Crystal	Space group	System	Functional	Density of states within about 0.4 eV of the Fermi level [states/eV per atom]	Energy relative to the unstrained cell [meV/atom]	Uniaxial stress, positive in tension [GPa]
Sr$_3$Ta$_2$TiO$_9$	P$\bar{3}$m1	-2.4% uniaxial strain along [11-20], other dimensions held	r2SCAN	0.221	7.586	-8.163